With r²SCAN+rVV10, we obtain for PrNdTe2 (P-3m1) a shear modulus of 29 GPa and a Young's modulus of 75 GPa.
Calculations on tetragonal Be3 Ge1 P2 Te2 (P-4m2) with r²SCAN+rVV10 yield a shear modulus of 55 GPa and a Young's modulus of 132 GPa.